Crystal, Space group, System, Functional, Remark, Result, experimental value
trigonal ZrMo4Se10, P-3m1, -, r2SCAN+rVV10, -, heat of formation -0.65 eV per atom, -
cubic Ba2CrNbO6, Fm-3m, "ε_[111] = -0.8%, uniaxial", HSE06, not the ground state, maximum spin magnetic moment on a single atom 2.800 Bohr magnetons, -
HfTaSe4, P-3m1, -, rev-vdW-DF2, -, volume 23.2 Å³ per atom, -
1T-VTe2, P-3m1, "+3% biaxial strain in the (0001) plane, other dimensions held", rev-vdW-DF2, -, average in-plane stress (tensile positive) 1.915 GPa, -
tetragonal Ti5Pt4Au, P4/mmm, -, HSE06, -, lowest q = 0 optical phonon frequency ν_opt (minus sign if imaginary) 44.16 cm⁻¹, -
trigonal Co2Al2Sn, P-3m1, -, LAK, doubtful: it includes the strain energy of another functional's geometry, heat of formation 0.00 eV per atom, -
orthorhombic BeMg3Se2Te2, Pmm2, -, r2SCAN, -, calculated minimum direct energy gap 2.624 eV, -
rhombohedral BaTiO3, R3m, -, vdW-DF-C09, -, heat of formation -3.63 eV per atom, "BaTiO3 (P4mm): formation enthalpy -397.6 kcal/mol, or -3.448 eV/atom (298 K)"
rhombohedral Nb6Fe7, R-3m, at p = 8 GPa, MEAM (force field), -, volume 13.9 Å³ per atom, -
monoclinic CoPtNi6Si8, Pm, -, LDA, -, electronic density of states near the Fermi level (within about 0.4 eV) 0.283 states/eV per atom, -
tetragonal La2FeO4, I4/mmm, -, PBEsol, -, electronic density of states near the Fermi level (within about 0.4 eV) 0.338 states/eV per atom; DOS spin polarization near E_F -51.65 %; maximum spin magnetic moment on a single atom 2.474 Bohr magnetons, -
monoclinic Zr10PdPt, C2/m, -, HSE06, -, electronic density of states near the Fermi level (within about 0.4 eV) 0.881 states/eV per atom, -